DFT results

Within RPBE, monoclinic Co$_{3}$Ni$_{5}$Si$_{8}$ in Pm, #6 is found to have a N(E) within ~0.4 eV of E$_{F}$ of 0.334 states/eV per atom.

tetragonal Cd$_{4}$S$_{2}$TeSe in P4mm, #99 was studied in rVV10, where its D$_{calc}$ equals 5.891 g/cm^3, its mean nearest-neighbour distance equals 2.676 angstrom, its lattice parameter along the a axis equals 3.914 angstrom and its lattice parameter c equals 13.25 angstrom.

Within PBEsol, rhombohedral Lu$_{4}$Ti$_{3}$O$_{12}$ in R$\bar{3}$, #148 ((0001) biaxial strain, ε = -3%) is found to have a total energy per atom referenced to zero strain of 26.44 meV per atom and an average in-plane normal stress (+ tensile, − compressive) of -12.78 GPa.

Ga4P3As in I-42m was studied in PET-OMAD-S (machine-learned potential), where its bulk modulus K equals 74 GPa.

Within PET-OMat-S (machine-learned potential), monoclinic WAs$_{2}$ in C2/m, #12 is found to have a V/N of 17.4 A^3/atom.

zinc-blende AlAs in F-43m (-3% uniaxial strain along [111]) was studied in PBE, where its low-frequency dielectric constant equals 11.4. Experimentally, unstrained AlAs (zincblende, F-43m) has a static permittivity of 10.06.

monoclinic LiSbTe$_{2}$ in C2, #5 was studied in HSE06, where its computed VBM–CBM gap equals 0.50 eV.

cubic Sc$_{3}$BBi in Pm$\bar{3}$m, #221 was studied in r²SCAN+rVV10 (remark: doubtful: differences from other cells or methods may come from unequal k-meshes, smearings or other settings), where its bulk modulus K equals 84 GPa.

Within r²SCAN+SOC, La3Sn4 in Cmcm (-2.25% uniaxial strain along [010]) is found to have a N(E) within ~0.4 eV of E$_{F}$ of 0.449 states/eV per atom.

Within GW (G0W0 from PBE), tetragonal SnS$_{2}$ in P4$_{2}$/nmc, #137 is found to have a computed minimum direct energy gap of 1.758 eV. As measured, SnS2 (CdI2 type (C6), P-3m1) has a smallest direct gap of 2.88 eV (direct transition, optical absorption).

trigonal Mg$_{3}$Zn$_{3}$S$_{5}$Te in P3m1, #156 was studied in PET-OMAD-S (machine-learned potential), where its elastic stiffness c44 equals 16.51 GPa, its Poisson's ratio (Hill) equals 0.343, its longitudinal acoustic velocity (polycrystalline average) equals 4.989 km/s, its aggregate shear-wave velocity V$_{S}$ equals 2.442 km/s and its Debye temperature Θ$_{D}$ from the average sound velocity equals 289.9 K.

hexagonal Er$_{2}$RuNi$_{3}$ in P6$_{3}$/mmc, #194 was studied in PBE, where its E$_{f}$ equals -0.42 eV atom⁻¹.